{"formula": "Cs2NaScCl6 double perovskite", "xc": "HSE06", "remark": "doubtful", "conduction-band effective mass [mₑ]": 2.60}
{"formula": "ordered Mg0.5Hg0.5Te", "sg": "No. 31", "case": "[010] axis strained uniaxially by +0.75%", "xc": "PBEsol+D3", "conduction-band effective mass [mₑ]": 0.08}
{"formula": "cubic CaSiO3 perovskite", "sg": "Pm-3m", "case": "-0.75% biaxial strain in the (001) plane", "xc": "PBEsol", "conduction-band effective mass [mₑ]": 0.40}
{"formula": "SnCd3S4", "sg": "No. 6", "xc": "TM", "conduction-band effective mass [mₑ]": 0.53}
{"formula": "CdPb4Se3Te2", "sg": "Cm", "xc": "AM05", "conduction-band effective mass [mₑ]": 0.16}
{"formula": "ordered GaAlTe2.5Se0.5", "sg": "No. 1", "xc": "AM05", "conduction-band effective mass [mₑ]": 0.23}
{"formula": "ordered SrCaMg0.5Cd0.5P2", "sg": "No. 8", "case": "[100] axis strained uniaxially by +1%", "xc": "PBEsol", "conduction-band effective mass [mₑ]": 0.35}
{"formula": "CH7P7O4", "sg": "No. 7", "xc": "r2SCAN", "conduction-band effective mass [mₑ]": 2.57}
{"formula": "C2H4S2", "sg": "No. 33", "case": "shear strain of +2.25% between the [010] and [100] directions", "xc": "r2SCAN-L", "remark": "doubtful: the cell may not be fully relaxed", "conduction-band effective mass [mₑ]": 2.72}
{"formula": "SrSbS4", "sg": "P-1", "xc": "PBEsol", "conduction-band effective mass [mₑ]": 0.46}
{"formula": "Na2HgGeS4", "sg": "No. 121", "xc": "vdW-DF", "conduction-band effective mass [mₑ]": 0.22}
{"formula": "GaVO4", "sg": "No. 63", "xc": "PBEsol", "conduction-band effective mass [mₑ]": 2.89}